* Ba2SnGeO6 (P21): MACE-MPA-0 (machine-learned potential) enthalpy of formation -2.3 eV atom⁻¹
* NiIn2 (Fm-3m): r2SCAN-L density of states within about 0.2 eV of the Fermi energy 0.462 states/eV per atom, average Fermi velocity 9.456 10⁵ m/s
* MgTi2Pt2 (Immm): WC density of states within about 0.2 eV of the Fermi energy 0.910 states/eV per atom, spin polarisation near the Fermi level 34.32 %, largest on-site spin moment 0.336 μB
* Cs4ZnAs2 (R-3m): LDA volume per atom 41 Å³/atom